Relaxed structures from a DFT study of these cases:
- a 2-atom Pd cluster on TiN(111), with a full layer of F in the places of the next N
- a single Pd adatom on TiN(111), with a full layer of F in the places of the next N
- a 3-atom Pd cluster on TiN(111), with a full layer of F in the places of the next N
- a 4-atom Pd cluster on TiN(111), with a full layer of F in the places of the next N
- a 5-atom Pd cluster on TiN(111), with a full layer of F in the places of the next N
- a 6-atom Pd cluster on TiN(111), with a full layer of F in the places of the next N

They can include metastable forms and reference structures, such as a clean host or a free molecule. Learned potentials proposed many of the starting structures, and made any amorphous part.

A slab (F12N36O12Pd5Ti48, net moment 2.2 μB), relaxed in r2SCAN+rVV10 with the first 48 atoms held:
113
Lattice="10.3475 0 0 -5.1737 8.9612 0 0 0 27.9" pbc="T T F"
O 1.725 0 2
O 6.898 0 2
O -0.862 1.494 2
O 4.311 1.494 2
O 1.725 2.987 2
O 6.898 2.987 2
O -0.862 4.481 2
O 4.311 4.481 2
O -3.449 5.974 2
O 1.725 5.974 2
O -0.862 7.468 2
O 4.311 7.468 2
Ti 3.449 0 2.95
Ti 8.623 0 2.95
Ti 0.862 1.494 2.95
Ti 6.036 1.494 2.95
Ti -1.725 2.987 2.95
Ti 3.449 2.987 2.95
Ti 0.862 4.481 2.95
Ti 6.036 4.481 2.95
Ti -1.725 5.974 2.95
Ti 3.449 5.974 2.95
Ti -4.312 7.468 2.95
Ti 0.862 7.468 2.95
N 0 0 4.17
N 5.174 0 4.17
N 2.587 1.494 4.17
N 7.761 1.494 4.17
N 0 2.987 4.17
N 5.174 2.987 4.17
N -2.587 4.481 4.17
N 2.587 4.481 4.17
N 0 5.974 4.17
N 5.174 5.974 4.17
N -2.587 7.468 4.17
N 2.587 7.468 4.17
Ti 1.725 0 5.389
Ti 6.898 0 5.389
Ti -0.862 1.494 5.389
Ti 4.311 1.494 5.389
Ti 1.725 2.987 5.389
Ti 6.898 2.987 5.389
Ti -0.862 4.481 5.389
Ti 4.311 4.481 5.389
Ti -3.449 5.974 5.389
Ti 1.725 5.974 5.389
Ti -0.862 7.468 5.389
Ti 4.311 7.468 5.389
N 3.452 -0.001 6.623
N 8.623 0 6.635
N 0.86 1.497 6.624
N 6.035 1.491 6.624
N -1.72 2.987 6.624
N 3.448 2.987 6.633
N 0.86 4.477 6.624
N 6.034 4.483 6.623
N -1.724 5.974 6.633
N 3.451 5.976 6.623
N 0.862 7.47 6.623
N 6.035 7.466 6.624
Ti 0.012 0.001 7.872
Ti 2.581 1.482 7.87
Ti 7.756 1.504 7.872
Ti -0.001 2.986 7.879
Ti 5.185 2.988 7.876
Ti 2.582 4.492 7.87
Ti 7.753 4.47 7.87
Ti 0.013 5.976 7.87
Ti 5.172 5.974 7.868
Ti -2.592 7.478 7.876
Ti 2.582 7.458 7.88
Ti 0.001 8.96 7.868
N 6.894 2.987 9.034
N 1.728 5.98 9.031
N -3.447 8.958 9.035
N -0.856 1.504 9.104
N 4.318 1.482 9.096
N 1.712 2.988 9.103
N -0.855 4.47 9.103
N 4.316 4.492 9.095
N 6.885 5.974 9.095
N -0.855 7.477 9.095
N 4.315 7.457 9.103
N 1.714 8.959 9.103
Ti 8.624 0.003 10.173
Ti 0.894 1.439 10.179
Ti 6.061 1.537 10.175
Ti 3.452 2.986 10.164
Ti 8.559 2.987 10.178
Ti 6.057 4.438 10.173
Ti 0.897 4.54 10.177
Ti -1.727 5.976 10.163
Ti 3.398 5.97 10.179
Ti 0.884 7.422 10.179
Ti -4.286 7.51 10.175
Ti -1.772 8.958 10.172
F 0.005 2.998 11.292
F 5.173 5.973 11.372
F 0 8.96 11.372
F 2.623 1.501 11.451
F 7.749 1.47 11.483
F 5.157 2.986 11.453
F 2.617 4.449 11.489
F -2.598 4.516 11.451
F -0.043 5.985 11.488
F -2.579 7.452 11.454
F 2.595 7.481 11.451
F 5.159 8.938 11.482
Pd 0.519 1.344 13.734
Pd 8.676 2.586 13.742
Pd 1.782 3.573 13.788
Pd -0.407 4.816 13.786
Pd 0.084 3.128 15.658

A slab (F12N36O12Pd5Ti48, net moment 1.1 μB), relaxed in r2SCAN+rVV10 with the first 48 atoms held:
113
Lattice="10.3475 0 0 -5.1737 8.9612 0 0 0 27.9" pbc="T T F"
O 1.725 0 2
O 6.898 0 2
O -0.862 1.494 2
O 4.311 1.494 2
O 1.725 2.987 2
O 6.898 2.987 2
O -0.862 4.481 2
O 4.311 4.481 2
O -3.449 5.974 2
O 1.725 5.974 2
O -0.862 7.468 2
O 4.311 7.468 2
Ti 3.449 0 2.95
Ti 8.623 0 2.95
Ti 0.862 1.494 2.95
Ti 6.036 1.494 2.95
Ti -1.725 2.987 2.95
Ti 3.449 2.987 2.95
Ti 0.862 4.481 2.95
Ti 6.036 4.481 2.95
Ti -1.725 5.974 2.95
Ti 3.449 5.974 2.95
Ti -4.312 7.468 2.95
Ti 0.862 7.468 2.95
N 0 0 4.17
N 5.174 0 4.17
N 2.587 1.494 4.17
N 7.761 1.494 4.17
N 0 2.987 4.17
N 5.174 2.987 4.17
N -2.587 4.481 4.17
N 2.587 4.481 4.17
N 0 5.974 4.17
N 5.174 5.974 4.17
N -2.587 7.468 4.17
N 2.587 7.468 4.17
Ti 1.725 0 5.389
Ti 6.898 0 5.389
Ti -0.862 1.494 5.389
Ti 4.311 1.494 5.389
Ti 1.725 2.987 5.389
Ti 6.898 2.987 5.389
Ti -0.862 4.481 5.389
Ti 4.311 4.481 5.389
Ti -3.449 5.974 5.389
Ti 1.725 5.974 5.389
Ti -0.862 7.468 5.389
Ti 4.311 7.468 5.389
N 3.459 0.01 6.62
N 0.863 1.489 6.62
N 6.045 1.504 6.623
N 3.451 2.998 6.621
N 8.612 2.985 6.623
N 0.851 4.48 6.62
N 6.034 4.481 6.628
N -1.735 5.977 6.624
N 3.45 5.964 6.622
N -4.303 7.457 6.622
N 0.862 7.474 6.621
N 3.459 8.951 6.619
Ti 2.59 1.51 7.842
Ti 7.782 1.458 7.849
Ti -0.015 2.97 7.839
Ti -0.014 5.991 7.838
Ti -2.568 7.505 7.849
Ti 2.587 7.455 7.841
Ti 5.187 0.022 7.862
Ti 5.16 2.978 7.863
Ti -2.576 4.48 7.881
Ti 2.552 4.481 7.86
Ti 5.162 5.985 7.857
Ti -5.158 8.941 7.86
N 6.907 2.997 9.05
N -3.439 5.966 9.047
N 6.897 0.062 9.094
N 4.349 1.532 9.085
N 9.456 1.527 9.111
N 1.733 2.993 9.088
N -0.902 4.479 9.065
N 4.295 4.48 9.092
N 1.726 5.966 9.081
N -0.886 7.435 9.114
N 4.353 7.432 9.082
N -3.449 8.901 9.094
Ti 3.482 0.057 10.132
Ti 0.88 1.453 10.105
Ti 0.778 4.478 10.134
Ti 0.891 7.504 10.109
Ti 3.483 8.903 10.131
Ti 3.502 5.977 10.244
Ti 6.057 1.642 10.301
Ti 3.517 2.985 10.272
Ti 8.566 3.062 10.309
Ti 6.012 4.488 10.261
Ti -1.773 5.898 10.305
Ti 6.057 7.31 10.306
F 2.344 4.482 11.327
F 7.919 1.224 11.435
F 2.502 1.447 11.372
F 0.141 2.815 11.37
F 0.147 6.142 11.375
F 2.517 7.506 11.386
F -2.43 7.748 11.44
F -5.126 8.955 11.377
F 0.051 8.959 11.374
F 6.882 3.208 11.542
F 6.902 5.764 11.54
F -1.447 4.479 11.677
Pd 4.633 3.099 12.401
Pd 4.634 5.753 12.395
Pd 2.835 4.55 13.931
Pd 3.785 2.322 14.717
Pd 5.244 4.407 14.74

A slab (F12N36O12Pd5Ti48, net moment 2.1 μB), relaxed in RPBE with the first 48 atoms held:
113
Lattice="10.3475 0 0 -5.1737 8.9612 0 0 0 27.9" pbc="T T F"
O 1.725 0 2
O 6.898 0 2
O -0.862 1.494 2
O 4.311 1.494 2
O 1.725 2.987 2
O 6.898 2.987 2
O -0.862 4.481 2
O 4.311 4.481 2
O -3.449 5.974 2
O 1.725 5.974 2
O -0.862 7.468 2
O 4.311 7.468 2
Ti 3.449 0 2.95
Ti 8.623 0 2.95
Ti 0.862 1.494 2.95
Ti 6.036 1.494 2.95
Ti -1.725 2.987 2.95
Ti 3.449 2.987 2.95
Ti 0.862 4.481 2.95
Ti 6.036 4.481 2.95
Ti -1.725 5.974 2.95
Ti 3.449 5.974 2.95
Ti -4.312 7.468 2.95
Ti 0.862 7.468 2.95
N 0 0 4.17
N 5.174 0 4.17
N 2.587 1.494 4.17
N 7.761 1.494 4.17
N 0 2.987 4.17
N 5.174 2.987 4.17
N -2.587 4.481 4.17
N 2.587 4.481 4.17
N 0 5.974 4.17
N 5.174 5.974 4.17
N -2.587 7.468 4.17
N 2.587 7.468 4.17
Ti 1.725 0 5.389
Ti 6.898 0 5.389
Ti -0.862 1.494 5.389
Ti 4.311 1.494 5.389
Ti 1.725 2.987 5.389
Ti 6.898 2.987 5.389
Ti -0.862 4.481 5.389
Ti 4.311 4.481 5.389
Ti -3.449 5.974 5.389
Ti 1.725 5.974 5.389
Ti -0.862 7.468 5.389
Ti 4.311 7.468 5.389
N 3.452 0 6.658
N 8.623 0 6.667
N 0.861 1.496 6.658
N 6.034 1.491 6.658
N -1.722 2.987 6.658
N 3.449 2.987 6.668
N 0.861 4.478 6.658
N 6.035 4.483 6.658
N -1.724 5.974 6.668
N 3.452 5.975 6.658
N 0.861 7.471 6.658
N 6.035 7.465 6.658
Ti 0.013 0.001 7.921
Ti 2.58 1.483 7.922
Ti 7.755 1.505 7.921
Ti 0 2.987 7.931
Ti 5.185 2.988 7.925
Ti 2.581 4.492 7.921
Ti 7.754 4.47 7.922
Ti 0.013 5.975 7.921
Ti 5.173 5.973 7.926
Ti -2.592 7.478 7.925
Ti 2.582 7.458 7.925
Ti -0.001 8.96 7.926
N 1.725 0.001 9.108
N 6.899 2.988 9.108
N 1.725 5.975 9.108
N 6.888 0 9.179
N -0.857 1.503 9.175
N 4.316 1.484 9.18
N 1.714 2.986 9.179
N -0.858 4.471 9.179
N 4.317 4.49 9.177
N 6.888 5.974 9.18
N -0.857 7.477 9.177
N 4.317 7.459 9.179
Ti 3.393 -0.001 10.275
Ti 8.626 0.006 10.27
Ti 0.886 1.442 10.278
Ti 6.067 1.542 10.275
Ti 3.447 2.991 10.269
Ti 8.567 2.982 10.278
Ti 6.064 4.432 10.275
Ti 0.891 4.531 10.278
Ti -1.72 5.974 10.269
Ti 3.393 5.969 10.275
Ti 0.886 7.417 10.275
Ti -4.285 7.518 10.275
F 5.174 0 11.521
F -0.001 2.986 11.51
F 5.174 5.974 11.521
F 2.593 1.508 11.603
F 7.767 1.478 11.607
F 5.158 2.987 11.607
F -2.578 4.493 11.603
F 2.596 4.471 11.607
F -0.013 5.977 11.607
F -2.579 7.454 11.607
F 2.594 7.48 11.599
F 5.157 8.959 11.607
Pd 1.859 3.629 15.273
Pd -0.384 4.912 15.281
Pd 0.582 1.394 15.44
Pd 8.686 2.676 15.445
Pd 0.162 3.251 17.319

A slab (F12N36O12Pd5Ti48, net moment 2.1 μB), relaxed in PBEsol with the first 48 atoms held:
113
Lattice="10.3475 0 0 -5.1737 8.9612 0 0 0 27.9" pbc="T T F"
O 1.725 0 2
O 6.898 0 2
O -0.862 1.494 2
O 4.311 1.494 2
O 1.725 2.987 2
O 6.898 2.987 2
O -0.862 4.481 2
O 4.311 4.481 2
O -3.449 5.974 2
O 1.725 5.974 2
O -0.862 7.468 2
O 4.311 7.468 2
Ti 3.449 0 2.95
Ti 8.623 0 2.95
Ti 0.862 1.494 2.95
Ti 6.036 1.494 2.95
Ti -1.725 2.987 2.95
Ti 3.449 2.987 2.95
Ti 0.862 4.481 2.95
Ti 6.036 4.481 2.95
Ti -1.725 5.974 2.95
Ti 3.449 5.974 2.95
Ti -4.312 7.468 2.95
Ti 0.862 7.468 2.95
N 0 0 4.17
N 5.174 0 4.17
N 2.587 1.494 4.17
N 7.761 1.494 4.17
N 0 2.987 4.17
N 5.174 2.987 4.17
N -2.587 4.481 4.17
N 2.587 4.481 4.17
N 0 5.974 4.17
N 5.174 5.974 4.17
N -2.587 7.468 4.17
N 2.587 7.468 4.17
Ti 1.725 0 5.389
Ti 6.898 0 5.389
Ti -0.862 1.494 5.389
Ti 4.311 1.494 5.389
Ti 1.725 2.987 5.389
Ti 6.898 2.987 5.389
Ti -0.862 4.481 5.389
Ti 4.311 4.481 5.389
Ti -3.449 5.974 5.389
Ti 1.725 5.974 5.389
Ti -0.862 7.468 5.389
Ti 4.311 7.468 5.389
N 3.452 0 6.611
N 8.623 0 6.619
N 0.861 1.496 6.612
N 6.035 1.492 6.612
N -1.722 2.987 6.612
N 3.448 2.987 6.618
N 0.861 4.478 6.613
N 6.034 4.483 6.611
N -1.724 5.974 6.618
N 3.451 5.975 6.612
N 0.862 7.47 6.612
N 6.035 7.466 6.612
Ti 0.01 0.001 7.847
Ti 5.174 -0.001 7.847
Ti 2.582 1.484 7.846
Ti 7.756 1.502 7.847
Ti 2.582 4.491 7.848
Ti 7.755 4.472 7.846
Ti 0.011 5.976 7.848
Ti 5.173 5.974 7.847
Ti -0.001 2.986 7.854
Ti 5.183 2.988 7.851
Ti -2.591 7.476 7.851
Ti 2.582 7.46 7.855
N 6.894 2.988 9.018
N 1.726 5.978 9.02
N -3.447 8.958 9.018
N -0.858 1.501 9.065
N 4.316 1.488 9.06
N 1.716 2.988 9.066
N -0.857 4.473 9.066
N 4.314 4.488 9.059
N 6.891 5.975 9.06
N -0.857 7.473 9.059
N 4.313 7.462 9.066
N 1.719 8.96 9.066
Ti 8.626 0.005 10.129
Ti 0.884 1.455 10.129
Ti 6.054 1.524 10.128
Ti 3.451 2.988 10.122
Ti 8.578 2.987 10.129
Ti 0.884 4.519 10.133
Ti 6.051 4.452 10.126
Ti -1.725 5.976 10.121
Ti 3.415 5.97 10.132
Ti 0.876 7.437 10.131
Ti -4.294 7.499 10.128
Ti -1.757 8.96 10.126
F 5.174 0 11.347
F 0 2.987 11.289
F 5.174 5.974 11.347
F 2.608 1.494 11.397
F 7.752 1.49 11.424
F 5.166 2.987 11.399
F -2.597 4.5 11.397
F 2.606 4.461 11.427
F -0.027 5.981 11.426
F -2.584 7.461 11.399
F 2.591 7.475 11.398
F 5.176 8.952 11.424
Pd 0.489 1.302 13.931
Pd 8.65 2.543 13.937
Pd 1.739 3.499 13.91
Pd -0.447 4.74 13.916
Pd 0.031 3.029 15.814

A slab (F12N36O12Pd6Ti48, net moment 1.9 μB), relaxed in r2SCAN+rVV10 with the first 48 atoms held:
114
Lattice="10.3475 0 0 -5.1737 8.9612 0 0 0 27.9" pbc="T T F"
O 1.725 0 2
O 6.898 0 2
O -0.862 1.494 2
O 4.311 1.494 2
O 1.725 2.987 2
O 6.898 2.987 2
O -0.862 4.481 2
O 4.311 4.481 2
O -3.449 5.974 2
O 1.725 5.974 2
O -0.862 7.468 2
O 4.311 7.468 2
Ti 3.449 0 2.95
Ti 8.623 0 2.95
Ti 0.862 1.494 2.95
Ti 6.036 1.494 2.95
Ti -1.725 2.987 2.95
Ti 3.449 2.987 2.95
Ti 0.862 4.481 2.95
Ti 6.036 4.481 2.95
Ti -1.725 5.974 2.95
Ti 3.449 5.974 2.95
Ti -4.312 7.468 2.95
Ti 0.862 7.468 2.95
N 0 0 4.17
N 5.174 0 4.17
N 2.587 1.494 4.17
N 7.761 1.494 4.17
N 0 2.987 4.17
N 5.174 2.987 4.17
N -2.587 4.481 4.17
N 2.587 4.481 4.17
N 0 5.974 4.17
N 5.174 5.974 4.17
N -2.587 7.468 4.17
N 2.587 7.468 4.17
Ti 1.725 0 5.389
Ti 6.898 0 5.389
Ti -0.862 1.494 5.389
Ti 4.311 1.494 5.389
Ti 1.725 2.987 5.389
Ti 6.898 2.987 5.389
Ti -0.862 4.481 5.389
Ti 4.311 4.481 5.389
Ti -3.449 5.974 5.389
Ti 1.725 5.974 5.389
Ti -0.862 7.468 5.389
Ti 4.311 7.468 5.389
N 3.447 0.004 6.632
N 8.632 0 6.628
N 0.862 1.494 6.63
N 6.034 1.495 6.62
N -1.716 2.987 6.629
N 3.448 2.983 6.631
N 0.86 4.476 6.623
N 6.031 4.479 6.615
N -1.723 5.978 6.626
N 3.451 5.971 6.628
N -4.313 7.473 6.624
N 0.863 7.469 6.615
Ti 0.015 0.006 7.879
Ti 2.574 1.496 7.889
Ti 7.753 1.491 7.861
Ti 0.014 2.984 7.892
Ti 5.181 2.988 7.875
Ti 2.577 4.473 7.873
Ti 7.746 4.488 7.854
Ti 0.008 5.98 7.855
Ti 5.184 5.971 7.86
Ti -2.598 7.474 7.888
Ti 2.577 7.466 7.872
Ti 0.012 8.959 7.861
N 6.874 2.991 9.047
N 6.896 5.971 9.04
N 1.713 8.959 9.04
N 1.71 0.02 9.122
N -0.835 1.495 9.132
N 4.325 1.496 9.098
N 1.71 2.968 9.104
N -0.856 4.486 9.09
N 4.321 4.474 9.093
N 1.723 5.982 9.05
N -0.852 7.463 9.086
N 4.317 7.468 9.093
Ti 8.554 2.993 10.15
Ti 8.567 0.001 10.159
Ti 6.085 1.48 10.17
Ti 3.43 2.994 10.186
Ti 0.916 4.507 10.167
Ti 6.078 4.5 10.165
Ti -1.762 5.976 10.164
Ti 3.426 5.961 10.164
Ti -4.276 7.433 10.169
Ti 0.897 7.473 10.161
Ti -1.72 8.95 10.175
Ti 0.882 1.501 10.288
F -0.135 3.165 11.322
F 5.216 3.008 11.382
F -0.008 5.994 11.388
F 5.165 5.957 11.406
F 2.592 7.456 11.435
F 5.064 8.791 11.4
F 0.046 8.936 11.4
F 7.782 1.482 11.495
F -2.579 4.489 11.458
F 2.626 4.509 11.5
F -2.57 7.461 11.459
F 3.033 1.463 11.557
Pd 1.213 1.449 12.901
Pd 9.161 1.71 13.717
Pd 1.762 3.778 13.833
Pd -0.748 4.219 13.981
Pd 0.569 2.282 15.526
Pd 0.752 4.819 15.992

A slab (F12N36O12Pd6Ti48, net moment 2.2 μB), relaxed in r2SCAN+rVV10 with the first 48 atoms held:
114
Lattice="10.3475 0 0 -5.1737 8.9612 0 0 0 27.9" pbc="T T F"
O 1.725 0 2
O 6.898 0 2
O -0.862 1.494 2
O 4.311 1.494 2
O 1.725 2.987 2
O 6.898 2.987 2
O -0.862 4.481 2
O 4.311 4.481 2
O -3.449 5.974 2
O 1.725 5.974 2
O -0.862 7.468 2
O 4.311 7.468 2
Ti 3.449 0 2.95
Ti 8.623 0 2.95
Ti 0.862 1.494 2.95
Ti 6.036 1.494 2.95
Ti -1.725 2.987 2.95
Ti 3.449 2.987 2.95
Ti 0.862 4.481 2.95
Ti 6.036 4.481 2.95
Ti -1.725 5.974 2.95
Ti 3.449 5.974 2.95
Ti -4.312 7.468 2.95
Ti 0.862 7.468 2.95
N 0 0 4.17
N 5.174 0 4.17
N 2.587 1.494 4.17
N 7.761 1.494 4.17
N 0 2.987 4.17
N 5.174 2.987 4.17
N -2.587 4.481 4.17
N 2.587 4.481 4.17
N 0 5.974 4.17
N 5.174 5.974 4.17
N -2.587 7.468 4.17
N 2.587 7.468 4.17
Ti 1.725 0 5.389
Ti 6.898 0 5.389
Ti -0.862 1.494 5.389
Ti 4.311 1.494 5.389
Ti 1.725 2.987 5.389
Ti 6.898 2.987 5.389
Ti -0.862 4.481 5.389
Ti 4.311 4.481 5.389
Ti -3.449 5.974 5.389
Ti 1.725 5.974 5.389
Ti -0.862 7.468 5.389
Ti 4.311 7.468 5.389
N 3.45 0 6.635
N 8.627 0 6.624
N 0.861 1.49 6.624
N 6.034 1.496 6.624
N -1.725 2.987 6.635
N 3.452 2.989 6.623
N 0.862 4.483 6.624
N 6.035 4.478 6.624
N -1.722 5.973 6.623
N 3.449 5.975 6.635
N -4.313 7.472 6.624
N 0.86 7.466 6.624
Ti 5.186 0 7.881
Ti 10.345 0 7.878
Ti 2.582 1.506 7.869
Ti 7.754 1.48 7.87
Ti 0.013 2.986 7.87
Ti 5.174 2.988 7.867
Ti -2.593 4.491 7.88
Ti 2.581 4.471 7.88
Ti 0 5.974 7.867
Ti 5.187 5.975 7.87
Ti -2.592 7.456 7.869
Ti 2.58 7.481 7.871
N 6.897 0 9.037
N 1.727 2.991 9.029
N -3.447 5.97 9.028
N 1.711 0 9.102
N 4.317 1.505 9.099
N 9.491 1.481 9.104
N 6.886 2.988 9.102
N -0.856 4.495 9.099
N 4.318 4.466 9.098
N 1.712 5.973 9.102
N -0.857 7.457 9.099
N 4.317 7.48 9.104
Ti 3.446 0 10.171
Ti 8.565 0.001 10.176
Ti 6.056 1.45 10.174
Ti 0.896 1.555 10.174
Ti -1.718 2.993 10.162
Ti 3.393 2.982 10.18
Ti 0.885 4.429 10.18
Ti 6.058 4.533 10.18
Ti -1.781 5.98 10.18
Ti 3.456 5.967 10.163
Ti 6.07 7.406 10.174
Ti 0.882 7.512 10.174
F 0.033 0 11.351
F 5.174 2.986 11.369
F 2.597 4.502 11.45
F 7.771 4.46 11.448
F 0 5.975 11.369
F 5.155 0.001 11.45
F 2.589 1.471 11.459
F 7.759 1.534 11.477
F -0.027 2.983 11.46
F 5.147 5.978 11.46
F 2.585 7.427 11.476
F -2.585 7.491 11.46
Pd 8.436 1.3 13.799
Pd 3.26 7.656 13.801
Pd -4.781 8.958 13.923
Pd 7.444 -0.001 15.895
Pd -0.61 1.28 15.999
Pd 4.562 7.677 16

A slab (F12N36O12Pd6Ti48, net moment 2.2 μB), relaxed in r2SCAN+rVV10 with the first 48 atoms held:
114
Lattice="10.3475 0 0 -5.1737 8.9612 0 0 0 27.9" pbc="T T F"
O 1.725 0 2
O 6.898 0 2
O -0.862 1.494 2
O 4.311 1.494 2
O 1.725 2.987 2
O 6.898 2.987 2
O -0.862 4.481 2
O 4.311 4.481 2
O -3.449 5.974 2
O 1.725 5.974 2
O -0.862 7.468 2
O 4.311 7.468 2
Ti 3.449 0 2.95
Ti 8.623 0 2.95
Ti 0.862 1.494 2.95
Ti 6.036 1.494 2.95
Ti -1.725 2.987 2.95
Ti 3.449 2.987 2.95
Ti 0.862 4.481 2.95
Ti 6.036 4.481 2.95
Ti -1.725 5.974 2.95
Ti 3.449 5.974 2.95
Ti -4.312 7.468 2.95
Ti 0.862 7.468 2.95
N 0 0 4.17
N 5.174 0 4.17
N 2.587 1.494 4.17
N 7.761 1.494 4.17
N 0 2.987 4.17
N 5.174 2.987 4.17
N -2.587 4.481 4.17
N 2.587 4.481 4.17
N 0 5.974 4.17
N 5.174 5.974 4.17
N -2.587 7.468 4.17
N 2.587 7.468 4.17
Ti 1.725 0 5.389
Ti 6.898 0 5.389
Ti -0.862 1.494 5.389
Ti 4.311 1.494 5.389
Ti 1.725 2.987 5.389
Ti 6.898 2.987 5.389
Ti -0.862 4.481 5.389
Ti 4.311 4.481 5.389
Ti -3.449 5.974 5.389
Ti 1.725 5.974 5.389
Ti -0.862 7.468 5.389
Ti 4.311 7.468 5.389
N 3.448 0.003 6.622
N 0.865 1.494 6.624
N 6.037 1.494 6.633
N -1.726 2.99 6.622
N 3.448 2.986 6.623
N 0.863 4.481 6.633
N 6.039 4.481 6.624
N -1.725 5.973 6.623
N 3.448 5.977 6.624
N -4.311 7.468 6.632
N 0.866 7.469 6.624
N 3.447 8.959 6.624
Ti 10.34 0.008 7.873
Ti 2.588 1.494 7.87
Ti 7.771 1.495 7.873
Ti -0.006 2.978 7.871
Ti 5.167 2.997 7.873
Ti -2.584 4.482 7.87
Ti 2.599 4.482 7.874
Ti -0.004 5.983 7.873
Ti 5.167 5.966 7.873
Ti -2.575 7.467 7.872
Ti 2.59 7.468 7.872
Ti -0.006 8.954 7.871
N -0.86 1.498 9.036
N 4.312 4.48 9.043
N -0.868 7.468 9.035
N 1.733 0.012 9.097
N 4.302 1.492 9.093
N 1.731 2.979 9.099
N 6.906 2.995 9.098
N -0.876 4.481 9.093
N -3.443 5.965 9.098
N 1.732 5.983 9.106
N 4.3 7.467 9.102
N 1.731 8.953 9.099
Ti 8.655 0.052 10.171
Ti 0.812 1.496 10.177
Ti 6.032 1.493 10.171
Ti -1.696 2.947 10.178
Ti 3.48 3.017 10.17
Ti 0.848 4.478 10.165
Ti 5.993 4.474 10.172
Ti 3.479 5.932 10.175
Ti -1.698 6.014 10.177
Ti -4.308 7.475 10.163
Ti 0.8 7.471 10.169
Ti -1.695 8.921 10.178
F 2.588 1.497 11.378
F 7.745 1.49 11.447
F -2.588 4.483 11.377
F -2.606 7.467 11.448
F 2.569 7.496 11.382
F 5.189 0.011 11.457
F 0.014 3.003 11.455
F 5.181 2.977 11.453
F 2.557 4.45 11.46
F 0.015 5.963 11.452
F 5.218 5.992 11.469
F 5.183 8.943 11.453
Pd 2.43 7.307 13.812
Pd 2.765 4.705 13.887
Pd 4.855 6.298 13.871
Pd 4.218 4.95 16.035
Pd 1.828 5.995 15.974
Pd 3.929 7.543 15.957

A slab (F12N36O12Pd6Ti48, net moment 1.5 μB), relaxed in r2SCAN+rVV10 with the first 48 atoms held:
114
Lattice="10.3475 0 0 -5.1737 8.9612 0 0 0 27.9" pbc="T T F"
O 1.725 0 2
O 6.898 0 2
O -0.862 1.494 2
O 4.311 1.494 2
O 1.725 2.987 2
O 6.898 2.987 2
O -0.862 4.481 2
O 4.311 4.481 2
O -3.449 5.974 2
O 1.725 5.974 2
O -0.862 7.468 2
O 4.311 7.468 2
Ti 3.449 0 2.95
Ti 8.623 0 2.95
Ti 0.862 1.494 2.95
Ti 6.036 1.494 2.95
Ti -1.725 2.987 2.95
Ti 3.449 2.987 2.95
Ti 0.862 4.481 2.95
Ti 6.036 4.481 2.95
Ti -1.725 5.974 2.95
Ti 3.449 5.974 2.95
Ti -4.312 7.468 2.95
Ti 0.862 7.468 2.95
N 0 0 4.17
N 5.174 0 4.17
N 2.587 1.494 4.17
N 7.761 1.494 4.17
N 0 2.987 4.17
N 5.174 2.987 4.17
N -2.587 4.481 4.17
N 2.587 4.481 4.17
N 0 5.974 4.17
N 5.174 5.974 4.17
N -2.587 7.468 4.17
N 2.587 7.468 4.17
Ti 1.725 0 5.389
Ti 6.898 0 5.389
Ti -0.862 1.494 5.389
Ti 4.311 1.494 5.389
Ti 1.725 2.987 5.389
Ti 6.898 2.987 5.389
Ti -0.862 4.481 5.389
Ti 4.311 4.481 5.389
Ti -3.449 5.974 5.389
Ti 1.725 5.974 5.389
Ti -0.862 7.468 5.389
Ti 4.311 7.468 5.389
N 0.866 1.488 6.625
N 6.04 1.5 6.624
N 3.454 3.001 6.621
N 8.618 2.991 6.616
N 0.868 4.477 6.624
N 6.036 4.484 6.633
N -1.738 5.974 6.619
N 3.449 5.974 6.628
N 0.867 7.471 6.624
N 6.036 7.465 6.633
N 3.454 8.948 6.621
N -1.729 8.957 6.616
Ti 2.604 1.502 7.833
Ti 7.777 1.485 7.833
Ti -0.017 5.974 7.828
Ti 5.163 0.013 7.865
Ti -0.01 2.975 7.865
Ti 5.171 2.989 7.879
Ti -2.583 4.479 7.886
Ti 2.592 4.488 7.881
Ti 5.163 5.975 7.874
Ti -2.583 7.469 7.886
Ti 2.592 7.46 7.881
Ti 5.17 8.96 7.88
N 4.321 1.513 9.03
N 9.494 1.474 9.032
N -0.884 4.474 9.043
N -0.885 7.476 9.045
N 6.906 0.001 9.081
N 1.732 2.988 9.081
N 6.885 3.029 9.12
N 4.309 4.493 9.116
N -3.436 5.975 9.115
N 1.748 5.974 9.105
N 4.309 7.455 9.114
N -3.463 8.919 9.12
Ti 3.487 0.055 10.141
Ti -1.684 2.935 10.14
Ti 0.798 4.495 10.134
Ti 0.798 7.455 10.132
Ti 8.654 0.029 10.169
Ti 0.854 1.486 10.152
Ti 6.026 1.503 10.152
Ti 3.48 2.954 10.168
Ti -1.661 5.973 10.184
Ti 5.985 4.582 10.302
Ti 3.517 5.975 10.301
Ti 5.983 7.365 10.304
F 5.191 0.011 11.409
F 2.581 1.498 11.409
F 7.755 1.49 11.405
F 0.019 2.976 11.409
F -2.412 4.341 11.376
F 2.432 4.336 11.371
F -2.413 7.607 11.374
F 2.427 7.612 11.374
F 0.028 0.059 11.452
F 5.201 2.931 11.451
F 0.038 5.976 11.457
F 6.354 5.973 11.767
Pd 4.441 5.98 12.643
Pd 2.498 4.614 13.775
Pd 2.417 7.223 13.759
Pd 4.827 4.707 14.99
Pd 4.747 7.296 14.975
Pd 2.759 5.942 15.979
